1. Al$_{2}$SbP (P$\bar{4}$m2): r²SCAN shear modulus 40 GPa, Young's modulus 102 GPa
2. Ba$_{3}$In$_{2}$O$_{5}$Te (Pmma), treated as non-magnetic: r²SCAN density 6.48 g/cm³, cohesive energy 4.78 eV/atom
3. NaYMgWO$_{6}$ (001) (P2$_{1}$): r²SCAN surface energy 0.90 J/m²
4. olivine-type Mg$_{2}$SnS$_{4}$: r²SCAN+rVV10 bulk modulus 57 GPa
5. Ti3W13 (Pm-3m): r²SCAN density 16.65 g/cm³, energy above competing phases 20 meV/atom, cohesive energy 7.41 eV/atom, states at Fermi level 0.52 per eV per atom
6. Sb$_{2}$S (P2$_{1}$/m): r²SCAN+rVV10 bulk modulus 18 GPa
7. protactinium zinc germanide PaZnGe$_{2}$ (P4/mmm): r²SCAN calculated band gap 0.00 eV
8. copper indium vanadium oxide CuIn$_{12}$V$_{3}$O$_{28}$ (Imm2): r²SCAN volume 11.8 Å³ per atom
9. 6H-perovskite Ba$_{3}$BiRu$_{2}$O$_{9}$: r²SCAN calculated band gap 0.83 eV
10. Li2ZnSiS4 (I-42m): r²SCAN+rVV10 calculated least direct gap 3.38 eV
11. Co-Be compound CoBe$_{3}$ (I4/mmm): r²SCAN elongation of the equilibrium shape 1.05, flatness of the equilibrium shape 1, share of the equilibrium shape on its main form of face 38 %, mean surface energy of the equilibrium shape 2.64 J/m², formation energy of a 5 nm particle -0.052 eV per atom, sphericity of the equilibrium shape 0.96
12. Ti-Ir-Zn compound TiIrZn (P$\bar{3}$m1), (11$\bar{2}$0) face: r²SCAN work function 4.44 eV
13. VTc (Pm-3m), (211) surface: r²SCAN work function 4.05 eV
14. LiTi$_{2}$O$_{4}$ spinel (100): r²SCAN surface energy 1.12 J/m²
15. InAsSe$_{3}$ (Cmc2$_{1}$), element: In: r²SCAN, initial state alone mean initial-state estimate of the In 3d5/2 binding energy 443.45 eV, range of the initial-state estimates of In 3d5/2 over the sites 0.00 eV
16. Mn-Ni compound Mn$_{2}$Ni (Immm): r²SCAN shear modulus 53 GPa, Young's modulus 137 GPa